Q: What does PBEsol on r2SCAN geometries give for La_i in amorphous AlN (charge state q = +1, electron chemical potential at midgap, average over the cells' most stable sites) (remark: not checked against measurements; a learned potential made the glass; the glass settled further in some cells)?
A: The formation energy in the La-rich limit (bulk La reference) is -0.61 eV and the solution energy relative to an isolated La atom is -5.35 eV.

Task: estimate the DFT (r2SCAN) result for substitutional Mg on the Al site (MgAl) in ruthenium aluminide [Pm-3m] (remark: not checked against measurements).
Answer: heat of solution of magnesium (references: bulk Mg and bulk Al) 1.94 eV

Task: estimate the DFT (r2SCAN) result for a substitutional Si dopant (SiTa) in tantalum [Im-3m] (remark: not checked against measurements).
Answer: Si defect formation energy (reference: elemental bulk Si) -0.60 eV

Task: estimate the rev-vdW-DF2 on r2SCAN+rVV10 geometries result for one N2 molecule in HfO2 (amorphous) (deepest energy well in a single cell, centered 2.47 Å from the closest atom of the undisturbed matrix, with a closest contact of 2.50 Å between N and O) (remark: not checked against measurements; a learned potential made the glass; for the intact gas, which may also react with the glass).
Answer: E(host + dissolved gas) − E(host) − E(free gas) 0.64 eV

Q: What does rev-vdW-DF2 on r2SCAN+rVV10 geometries give for one CO2 molecule in hydrogenated a-SiC containing 42 atom % H (Si40C44H60 supercell) (deepest energy well in a single cell, centered 2.15 Å from the closest atom of the undisturbed matrix, with a closest contact of 2.11 Å between O and H) (remark: not checked against measurements; the glass is a bond-switching model; for the intact gas, which may also react with the glass)?
A: The E(host + dissolved gas) − E(host) − E(free gas) is 0.27 eV.

Q: What does PBEsol on r2SCAN geometries give for Cu_i in amorphous Si2N2O (charge state q = -1, electron chemical potential at midgap, average over the cells' most stable sites) (remark: not checked against measurements; a learned potential made the glass; the guest binds to a flaw of the glass in some cells)?
A: The formation energy in the Cu-rich limit (bulk Cu reference) is 1.84 eV and the solution energy relative to an isolated Cu atom is -2.23 eV.

Q: What does PBE0-D3(BJ) on r2SCAN+rVV10 geometries give for one CO molecule in amorphous SiOCN with 11% H (modelled as Si40O40N18C10H14) (at one cell's lowest site, centred 3.15 Å from the nearest atom of the undisturbed glass, closest contact O to H 2.95 Å) (remark: not checked against measurements; the glass is a bond-switching model; for the intact gas, which may also react with the glass)?
A: The E(host + dissolved gas) − E(host) − E(free gas) is -0.40 eV.

Q: What does DFT (r2SCAN) give for substitutional In on the Cu site (InCu) in copper dialuminide [I4/mcm] (chemical potentials bounded by the elemental phases or spontaneous vacancy formation, competing compounds not considered) (remark: not checked against measurements)?
A: The dissolution energy of In from bulk In (Cu-rich) is 2.09 eV and the dissolution energy of In from bulk In (Al-rich) is 1.61 eV.

Task: estimate the PBEsol on rescaled r2SCAN geometries result for one O atom captured by the Si monovacancy in palladium silicide [P-62m] (the lowest of the inequivalent Si sites, O next to 1 Si, host Si displaced off the lattice sites, including the vacancy's formation, O taken from O2 gas, removed Si referred to the pure element) (remark: not checked against measurements).
Answer: solution energy E_sol excluding zero-point energy 2.03 eV and solution energy with zero-point vibrational energy (ZPVE) evaluated at the r2SCAN level 2.03 eV

Q: What does DFT (r2SCAN) give for one F atom captured by the Ni monovacancy in trinickel aluminide [Pm-3m] (F neighboring 1 Al and 2 Ni, vacancy creation included, reference states: F2(g) for added F, elemental nickel for removed Ni) (remark: not checked against measurements; run without spin, though r2SCAN would give the crystal moments)?
A: The solution energy E_sol excluding zero-point energy is 0.02 eV and the E_sol (with ZPE) is 0.03 eV.

Task: estimate the PBEsol on r2SCAN geometries result for substitutional Al on the Si site (AlSi) in titanium disilicide [Fddd] (remark: not checked against measurements).
Answer: heat of solution of aluminum (references: bulk Al and bulk Si) 0.62 eV

Q: What does r2SCAN+rVV10 on rescaled r2SCAN geometries give for C trapped at a vacancy of Co in CoSi [P213] (C next to 2 Co and 4 Si, including the vacancy's formation, C taken from CH4 with release of H2, removed Co referred to the pure element) (remark: not checked against measurements)?
A: The solution energy E_sol excluding zero-point energy is 6.23 eV and the solution energy with zero-point vibrational energy (ZPVE) evaluated at the r2SCAN level is 5.66 eV.

Task: estimate the DD-PBE0 on r2SCAN geometries result for one Sb atom dissolved in the fluorosilicate dielectric (SiOF) with 7% F (charge 0 e, most stable site in each amorphous cell, cell-averaged) (remark: not checked against measurements; the glass is a bond-switching model).
Answer: solution energy relative to an isolated Sb atom 0.40 eV

Q: What does DFT (r2SCAN) give for K_i in amorphous GeO2 (charge state q = +1, electron chemical potential at midgap, average over the cells' most stable sites) (remark: not checked against measurements; a learned potential made the glass)?
A: The formation energy in the K-rich limit (bulk K reference) is -3.96 eV and the solution energy relative to an isolated K atom is -4.80 eV.

Q: What does r2SCAN+rVV10 give for one N2 molecule in hydrogenated amorphous silicon carbonitride (a-SiCN:H, 21 at.% H, Si46N32C26H28 cell) (deepest energy well in a single cell, centered 2.14 Å from the closest atom of the undisturbed matrix, with a closest contact of 2.34 Å between N and H) (remark: not checked against measurements; the glass is a bond-switching model; bonds of the glass change; for the intact gas, which may also react with the glass)?
A: The E(host + dissolved gas) − E(host) − E(free gas) is -0.25 eV and the vibrational zero-point contribution to the solution energy E_sol is 0.03 eV.

Task: estimate the PBE0-D3(BJ) on r2SCAN+rVV10 geometries result for one N2 molecule in amorphous sp²-bonded BN (at one cell's lowest site, centred 3.13 Å from the nearest atom of the undisturbed glass, closest contact N to B 2.97 Å) (remark: not checked against measurements; the glass is a bond-switching model; for the intact gas, which may also react with the glass).
Answer: E(host + dissolved gas) − E(host) − E(free gas) -0.24 eV